SevenNet-0 (machine-learned potential) run on monoclinic ordered Si0.5Ge0.5 (Cm, No. 8), under biaxial strain of +2.4% in the (001) plane finished: strain-induced change in total energy = 8.902 meV/atom, average in-plane stress (σxx + σyy)/2 (tensile > 0) = 2.656 GPa